First-principles data

At the PBEsol at r2SCAN's lattice level, the S_O–Mg_Ga complex in monoclinic gallium oxide (charge state +3, 6-fold coordinated Ga site and 3-fold coordinated O site, C1 symmetry) shows an interatomic distance d_S–O from the defect S, averaged over 2 adjacent O atoms of 1.610 Å.